DFT results

RaTi2O5 (Pnma), (110) surface
functional: r²SCAN
surface energy: 0.77 J/m2

hexagonal Sc₃CuAl₃Si₂ (#189), (112̄0)-oriented surface
functional: r²SCAN
surface energy: 1.46 J/m2

monoclinic barium orthothiosilicate (#11), (010)-oriented surface
functional: r2SCAN+rVV10
surface energy: 0.51 J/m2

rhombohedral B₁₃C₂ (#166), (022̄1)-oriented surface
functional: r²SCAN
surface energy: 2.95 J/m2

orthorhombic La₃Ni₂Si₃ (#63), (010)-oriented surface, non-spin-polarized
functional: r²SCAN
surface energy: 0.91 J/m2

cubic MgZnSn (#216), (210)-oriented surface
functional: r²SCAN
surface energy: 0.80 J/m2

triclinic Pb₅Ti₅O₁₄ (#1), (122)-oriented surface
functional: r2SCAN+U+rVV10
remark: perhaps lowered by a distortion
surface energy: 1.07 J/m2

HfZrO4 (P21), (111) surface
functional: r²SCAN
remark: may be polar
surface energy: 1.59 J/m2

monoclinic ScTi₂N₂ (#12), (301̄)-oriented surface
functional: r²SCAN
surface energy: 1.86 J/m2

rhombohedral BaCu₄P₂ (#166), (101̄4)-oriented surface
functional: r²SCAN
surface energy: 0.77 J/m2

monoclinic Ba₅Pd₃ (#12), (130)-oriented surface
functional: r²SCAN
surface energy: 0.40 J/m2

orthorhombic Ba₅Rh₁₄B₁₀ (#69), (117)-oriented surface
functional: r²SCAN
surface energy: 1.17 J/m2

Ba5Al6O14 (Cmc21), (001) surface
functional: r²SCAN
remark: may be polar
surface energy: 0.91 J/m2

SrCoGe2O6 (C2/c), (111) surface
functional: r²SCAN
surface energy: 0.86 J/m2

Li2MnSiS4 (I-4), (100) surface
functional: r²SCAN
surface energy: 0.66 J/m2

K3CuS2 (R-3c), (11-20) surface
functional: r²SCAN
surface energy: 0.26 J/m2

orthorhombic diyttrium tritelluride (#70), (001)-oriented surface
functional: r²SCAN
surface energy: 0.40 J/m2

Zr2BeSi (Amm2), (111) surface
functional: r²SCAN
surface energy: 2.00 J/m2

tetragonal Ag₂HgSiO₄ (#82), (001)-oriented surface
functional: r²SCAN
surface energy: 0.33 J/m2

orthorhombic Nb₄SiC₂ (#63), (023)-oriented surface
functional: r²SCAN
surface energy: 2.42 J/m2

trigonal vanadium hemicarbide (#164), (011̄2)-oriented surface
functional: r²SCAN
surface energy: 2.90 J/m2

monoclinic ordered Ga₀.₂₅Al₀.₇₅N (#6), (001)-oriented surface
functional: r2SCAN+rVV10
surface energy: 2.37 J/m2

rhombohedral Ba₃Ir₂O₉ (#167), (112̄6)-oriented surface
functional: r²SCAN
surface energy: 0.67 J/m2

orthorhombic BaZrTe₃ (#62), (110)-oriented surface
functional: r²SCAN
surface energy: 0.39 J/m2

YIr2Si2 (I4/mmm), (103) surface
functional: GGA-PBEsol
surface energy: 1.99 J/m2

Co2PdNb4S12 (C2/m), (40-1) surface, no spin
functional: r²SCAN
surface energy: 0.12 J/m2

B2 ZrRu (Pm-3m), (211) surface
functional: r²SCAN
surface energy: 2.41 J/m2

cubic TiNi₆Ge (#225), (211)-oriented surface, non-spin-polarized
functional: r²SCAN
surface energy: 2.44 J/m2

rhombohedral Nb₄Re (#166), (101̄7)-oriented surface
functional: r²SCAN
surface energy: 2.92 J/m2

tetragonal Hf₃Ge₂ (#127), (310)-oriented surface
functional: r²SCAN
surface energy: 2.03 J/m2

monoclinic CuIn₃ (#11), (001)-oriented surface
functional: r²SCAN
surface energy: 0.44 J/m2

orthorhombic ZnGaAlO₄ (#63), (201)-oriented surface
functional: r²SCAN
remark: may be polar
surface energy: 1.33 J/m2